Simulation summary

formula & symmetry & system & theory & remark & specific surface energy [J/m²] \\
\hline
ordered Ca$_2$AgIn$_{0.5}$Ga$_{0.5}$ & R$\bar{3}$m & (11$\bar{2}$0)-oriented surface, 10.4 Å thick film & LDA & doubtful: it includes the strain energy of another functional's geometry & 0.88 \\
CuNi & R$\bar{3}$m & (10$\bar{1}$1)-oriented surface, 4.3 Å thick film & PET-OMat-S (machine-learned potential) & - & 1.91 \\
SSe$_2$Y$_2$ & Immm & (010)-oriented surface, 5.6 Å thick film & WC & doubtful: it includes the strain energy of another functional's geometry & 0.40 \\
CNNbTa & P3m1 & (11$\bar{2}$0)-oriented surface, 8.9 Å thick film & MACE-MPA-0 (machine-learned potential) & - & 2.39 \\
Pb$_3$SeSn$_3$Te$_5$ & P2/m & (110)-oriented surface, 11.6 Å thick film & GGA-PBEsol & - & 0.40 \\
AuLaPd$_2$ & Pmma & (001)-oriented surface, 20.5 Å thick film & r²SCAN & - & 1.04 \\
MgZrRh & P4/nmm & (100) surface, 13.0 Å film & HSE & doubtful: it includes the strain energy of another functional's geometry & 1.83 \\
ordered BeHg$_{0.5}$Zn$_{0.5}$Te$_2$ & P3m1 & (11$\bar{2}$0)-oriented surface, 10.4 Å thick film & r2SCAN+SOC & doubtful: it includes the strain energy of another functional's geometry & 0.15 \\
Ir$_2$Rh & P$\bar{3}$m1 & (0001)-oriented surface, 13.2 Å thick film & r2SCAN+SOC & - & 2.38 \\
AsScSr & P4/nmm & (100)-oriented surface, 10.6 Å thick film & MS-B86bl & doubtful: it includes the strain energy of another functional's geometry & 0.73 \\
AuNb$_5$Pd$_4$ & P4/mmm & (110)-oriented surface, 5.9 Å thick film & HSE & doubtful: it includes the strain energy of another functional's geometry & 2.17 \\
AgCl$_7$Cs$_2$ & I4/mmm & (010)-oriented surface, 3.8 Å thick film & GGA-PBEsol & - & 0.12 \\